Ba-alloyed SrTiO3 perovskite with 3 Ba on the Sr sublattice per 4 formula units, lowest arrangement found, (001) film at +1% biaxial strain, space group Pmm2, pseudocubic axes a ≤ b | DFT-PBEsol (remark: not checked against measurements; for one orientation of the dopants; omits the quantum motion that keeps real SrTiO3 non-polar; includes local shifts around the defects) | mean polar off-centring of titanium along the a axis 0.124 Å | avg. Ti polar shift ∥ b 0.124 Å | mean Ti polar displacement along the c axis 0.000 Å
Ba-alloyed SrTiO3 perovskite with 3 Ba on the Sr sublattice per 4 formula units, lowest arrangement found, (001) film clamped to the lattice of SrMoO3, space group Pm, pseudocubic axes a ≤ b | DFT (LDA) (remark: not checked against measurements; for one orientation of the dopants; omits the quantum motion that keeps real SrTiO3 non-polar; includes local shifts around the defects) | mean polar off-centring of titanium along the a axis 0.056 Å | avg. Ti polar shift ∥ b 0.056 Å | mean Ti polar displacement along the c axis 0.073 Å
Ba-doped, O-deficient anatase TiO2 (1 Ba_Ti + 1 V_O in 12 f.u.), relaxed to zero stress, lowest-energy configuration sampled, SG P1, axes as in ideal anatase, a ≤ b | DFT-PBEsol (remark: not checked against measurements; the anatase cell is partly reconstructed; includes local shifts around the defects) | mean polar off-centring of titanium along the a axis 0.051 Å | avg. Ti polar shift ∥ b 0.002 Å | mean Ti polar displacement along the c axis 0.040 Å | P_ionic from formal oxidation states 14.2 μC/cm2
anatase TiO2:Nd,H (1 Nd replacing Ti, 1 interstitial H, 8-formula-unit cell), relaxed to zero stress, lowest-energy configuration sampled, SG P1, axes as in ideal anatase, a ≤ b | DFT-PBEsol (remark: not checked against measurements; includes local shifts around the defects) | mean polar off-centring of titanium along the a axis 0.028 Å | avg. Ti polar shift ∥ b 0.039 Å | mean Ti polar displacement along the c axis 0.051 Å
perovskite CaTiO3 with 1 Ta for Ti and 1 N for O in 8 formula units, lowest arrangement found, stress-free, space group P1, pseudocubic axes a ≤ b ≤ c | r²SCAN+rVV10 (remark: not checked against measurements; functionals disagree on how polar it is; includes local shifts around the defects) | mean polar off-centring of titanium along the a axis 0.027 Å | avg. Ti polar shift ∥ b 0.018 Å | mean Ti polar displacement along the c axis 0.049 Å
TiO2 (rutile), (101) film strained 50% of the way to the lattice of MoO2, space group P1, the ideal rutile cell's axes | DFT (LDA) (remark: not checked against measurements; its symmetry isn't settled; undoped rutile TiO2 comes out much too soft) | mean polar off-centring of titanium along the a axis 0.000 Å | avg. Ti polar shift ∥ b 0.000 Å | mean Ti polar displacement along the c axis 0.000 Å | P_ionic from formal oxidation states 0.1 μC/cm2
rutile TiO2/ZrO2 (110) superlattice, cation planes per layer: 3 and 1 alternating, stress: 0, space group: Pm, axes: ideal rutile cell, a ≤ b | r²SCAN+rVV10 (remark: not checked against measurements; the rutile cell can't hold a distortion that may lower it; functionals give different space groups; undoped rutile TiO2 comes out much too soft) | mean polar off-centring of titanium along the a axis 0.036 Å | avg. Ti polar shift ∥ b 0.036 Å | mean Ti polar displacement along the c axis 0.020 Å
perovskite-structured BaTiO3, epitaxial (001) film, 0% in-plane biaxial strain, R3m symmetry, axes apc ≤ bpc | DFT (LDA) (remark: not checked against measurements) | mean polar off-centring of titanium along the a axis 0.077 Å | avg. Ti polar shift ∥ b 0.077 Å | mean Ti polar displacement along the c axis 0.077 Å
Hf-doped rutile TiO2 (3 Hf replacing Ti in 8 formula units), orthorhombic Imm2, single SQS, no external stress, in the ideal rutile basis with b ≥ a | DFT (LDA) (remark: not checked against measurements; undoped rutile TiO2 comes out much too soft; includes local shifts around the defects) | mean polar off-centring of titanium along the a axis 0.080 Å | avg. Ti polar shift ∥ b 0.080 Å | mean Ti polar displacement along the c axis 0.000 Å
rutile cell of 8 TiO2 formula units with 2 Ti replaced with Sc and 1 O atom removed, lowest arrangement found, (110) film clamped to the lattice of RuO2, space group Imm2, the ideal rutile cell's axes a ≤ b | DFT-PBEsol (remark: not checked against measurements; for one orientation of the dopants; undoped rutile TiO2 comes out much too soft; includes local shifts around the defects) | mean polar off-centring of titanium along the a axis 0.079 Å | avg. Ti polar shift ∥ b 0.079 Å | mean Ti polar displacement along the c axis 0.000 Å | P_ionic from formal oxidation states 12.9 μC/cm2
Zr-alloyed SrTiO3 perovskite with 1 Zr on the Ti sublattice per 4 formula units, P1 film in (001) orientation, strained 0% along both in-plane directions, a ≤ b in the pseudocubic basis | r²SCAN+rVV10 (remark: not checked against measurements; for one orientation of the dopants; omits the quantum motion that keeps real SrTiO3 non-polar; includes local shifts around the defects) | mean polar off-centring of titanium along the a axis 0.056 Å | avg. Ti polar shift ∥ b 0.055 Å | mean Ti polar displacement along the c axis 0.083 Å
anatase TiO2 with 1 Be for Ti and 1 interstitial Be in 16 formula units, lowest arrangement found, stress-free, space group P1, the ideal anatase cell's axes a ≤ b | r²SCAN+rVV10 (remark: not checked against measurements; includes local shifts around the defects) | mean polar off-centring of titanium along the a axis 0.045 Å | avg. Ti polar shift ∥ b 0.005 Å | mean Ti polar displacement along the c axis 0.020 Å